Simulation summary

Crystal, Space group, Case, Theory, Remark, Result
(110) LiAuS₂ surface, C2/m, 12.6 Å thick film, LDA (VWN), doubtful: it includes the strain energy of another functional's geometry, γ_surf 1.34 J m⁻²
Ca₆Zn₅Sn, Immm, -, LDA, -, D(E) averaged from about 0.4 eV below to about 0.4 eV above E_F 0.554 states/eV per atom
(010) K₂W₂O₇ surface, P2₁/c, 13.7 Å thick film, LDA, -, electron affinity 3.80 eV
(101̄0) MgRuAs surface, P6̄2m, 5.8 Å thick film, HSE12, -, calculated E_g 0.00 eV
ZrNbCGe, P3̄m1, -, PBEsol, -, lowest zone-center optical phonon frequency (negative if imaginary) 89.43 cm-1
(100) CoCrAs₂ surface, Pmn2₁, 10.4 Å thick film, r2SCAN, -, net magnetic moment μ 0.85 μB/atom
(111) Ni₆In₂C surface, Fm3̄m, 13.0 Å thick film, r²SCAN+rVV10, -, vacuum work function 4.89 eV
orthorhombic MoO₃, -, "molybdenum-site zirconium, 12.5% Zr-doped", HSE12, -, calculated energy of the lowest unoccupied state relative to the highest occupied state 1.902 eV
(001) Zr₂Si surface, I4/mmm, 7.6 Å thick film, r2SCAN, -, vacuum work function 3.17 eV
RbMgCrF₆, P312, "chromium-site nickel, 1 of 6 replaced", r2SCAN, "doubtful: the moment doesn't fit the electron count, so bands are partly filled on this k-mesh", total spin magnetic moment of the cell 16.78 μ_B; maximum site-projected spin moment 2.504 μ_B
BaGd2PdO5, P4/mbm, "(101) surface, 8.7 Å film", HSE06, -, maximum site-projected spin moment 6.928 μ_B
Cu3NbS3Se, R3m, "P substituting for Se, 1 in 4", rev-vdW-DF2, doubtful: it includes the strain energy of another functional's geometry, ΔE_sub 1.57 eV